Simulation summary

Compound	Space group	System	Theory	Result
Mn₅GeSi₂	Cmcm, no. 63	-	r²SCAN+rVV10	volume per atom 12.9 Å³ per atom
CaMg₂Sb₂	P3̄m1, no. 164	-	G₀W₀@r²SCAN	theoretical E_g^G₀W₀ 1.85 eV
PrRhAl (101)	Pnma, no. 62	-	r²SCAN	electron work function 2.94 eV
NaPd₃B (210)	Pm3̄m, no. 221	-	r²SCAN	specific surface energy 1.40 J/m²
orthorhombic barium disilicide	-	-	r²SCAN	optical dielectric constant calculated with r2SCAN 10.51
Ag₈GaAl₂ (106̄)	P2₁/m, no. 11	-	r²SCAN	specific surface energy 0.86 J/m²
SbAs₃Se₆	P1̄, no. 2	-	G₀W₀@r²SCAN (with r²SCAN's spin-orbit coupling added)	theoretical direct bandgap E_g,dir (G0W0 with SOC) 2.25 eV; lowest direct bandgap relative to the fundamental bandgap (one-shot GW with spin-orbit interaction) 0.22 eV
ZnInGaO4	R3m	Fe on Ga's site	the study of a defect (r²SCAN, against HSE06's band edges)	ΔE_f of the defect at midgap under optimal growth conditions for its formation 0.09 eV
FePd₅	Cmmm, no. 65	-	r²SCAN	bulk modulus K 185 GPa
HgMoO4	C2/c	Ag on Hg's site	the study of a defect in DD-RSH-CAM (with r²SCAN's lattice and size correction)	E_C − E_D (DD-RSH-CAM) 3.66 eV; DD-RSH-CAM acceptor ionisation energy of the defect, measured from the valence band edge 2.13 eV; DD-RSH-CAM energy separation between the deepest defect level and the nearer of the VBM and CBM 2.13 eV
Pd₂AuBi (110)	Fm3̄m, no. 225	-	RPBE	ΔE_O (RPBE) 2.08 eV
Ba₁₆BiAl₃₁O₆₄	P1, no. 1	-	r²SCAN	volume per atom 15.0 Å³ per atom